Calculated properties

Calculations on Cu3Co [Cmmm] with LAK yield a density of states within about 0.2 eV of the Fermi energy of 0.449 states/eV per atom, an avg. Fermi velocity vF of 5.799 10⁵ m/s, a spin polarisation of the electronic states near the Fermi level of -36.75 % and a largest local magnetic moment (spin contribution) of 2.010 μ_B.
Calculations on MgCdSSe [P3m1] with GW (G0W0 from PBE) yield a computed Eg of 3.0 eV.
Calculations on AlIn2As3 [P3m1] with DFT (PBEsol) yield a cell volume per atom of 26 Å^3/atom.
With SevenNet-l3i5 (machine-learned potential), we obtain for TiSiC2 [R3m] a G_Hill of 60.61 GPa, an isotropic Young's modulus in the Voigt–Reuss–Hill (VRH) scheme of 161.3 GPa, a C11 of 281.9 GPa, a C12 of 102.9 GPa, a C13 of 94.89 GPa and a C33 of 280.3 GPa.